Simulation summary

CsCd2Br5 (space group Cmmm); HSE06+D3; volume: 31.1 Å³/atom
Zn4Ga4Mo3O16 (space group P6_3mc); an independent-particle absorption spectrum (r2SCAN, shifted to HSE06's gap); birefringence at 589 nm: 0.327; refractive index at 589 nm: 2.40; calculated height of the onset of absorption above the band gap: 0.01 eV
Os2Rh (space group Cmcm); GGA-PBE; magnetic moment: 0.00 μB/atom
ReP3 (space group Pnma); r²SCAN; magnetic moment: 0.00 μB/atom
C2HN3 (space group Cc); r²SCAN; formation energy: 0.32 eV/atom
YCu2H (space group P4/nmm); GGA-PBE; formation energy: -0.32 eV/atom
Tl2HgZnS4 (space group P3m1); r2SCAN+rVV10; magnetic moment: 0.00 μB/atom
ordered CsBr2.25Cl0.75 (space group Pm); r2SCAN+rVV10; density: 3.91 g/cm³; energy above competing phases: 0 meV/atom; cohesive energy: 2.47 eV/atom
As2P2S4 (space group C2/c); r2SCAN with independent particles and HSE06's gap, at 589 nm; birefringence at 589 nm, if that lies below the direct gap: 0.046; refractive index at 589 nm, if that lies below the direct gap: 2.55
SrAg2I4 (space group I422); r2SCAN+rVV10; volume: 34.6 Å³/atom
Sr3Ag2Te2 (space group R-3m); GGA-PBE; formation energy: -1.09 eV/atom
YCuOS (space group Cmme); r2SCAN+D4; density: 5.20 g/cm³